Calculated properties

r2SCAN+rVV10 gives a surface Ti atom (bonded to 5 O, and to N of the adsorbate; 1.6 Å below the adsorbate-free surface's top heavy atom) beside intact adsorbed 1,2,4-triazole on hydroxylated anatase TiO2(001), with 4.7 terminal OH per nm² (coverage 0.78 per nm²) (remark: the real surface's full reconstruction is left out) a minimum Ti–O bond length of 1.85 Å, a maximum Ti–O bond length of 2.02 Å and a Ti–N bond length to the adsorbate of 2.22 Å.